{"formula": "zinc oxide (ZnO)", "case": "nitrogen at the oxygen position complexed with an oxygen vacancy, charge 0, spin 1/2, about Cs symmetry, nucleus: Zn with 3 O at 1.93 to 1.98 Å, 3.37 Å from the atom with the most spin", "xc": "PBEsol on HSE06 geometries", "remark": "this charge is never the stable one", "zinc-67 nuclear quadrupole coupling constant (NQCC) [MHz]": 41.3, "∫(ρ↑ − ρ↓) dV over the atom's Voronoi cell [electrons]": 0.104}
{"formula": "monoclinic IGZO (InGaZnO4)", "sg": "P2/m", "case": "platinum at the gallium position, Ga and Zn ordered in rows, charge +2, spin 1/2, about C1 symmetry, nucleus: Zn with 4 O at 1.94 to 2.10 Å, 3.51 Å from the atom with the most spin", "xc": "hybrid DFT (HSE06)", "zinc-67 nuclear quadrupole coupling constant (NQCC) [MHz]": 27.4, "asymmetry parameter η": 0.26, "∫(ρ↑ − ρ↓) dV over the atom's Voronoi cell [electrons]": 0.009, "p-orbital spin population in the atom's PAW sphere [electrons]": 0.003, "d-orbital spin population in the atom's PAW sphere [electrons]": 0.007}
{"formula": "silicon (Si)", "case": "carbon at a substitutional site complexed with zinc at a substitutional site, charge 0, spin 1, about C3v symmetry, nucleus: Zn with 1 C at 2.08 Å and 3 Si at 2.55 to 2.56 Å, part of the defect, 2.55 Å from the atom with the most spin", "xc": "r2SCAN on HSE06 geometries", "zinc-67 nuclear quadrupole coupling constant (NQCC) [MHz]": -31.2, "∫(ρ↑ − ρ↓) dV over the atom's Voronoi cell [electrons]": 0.199}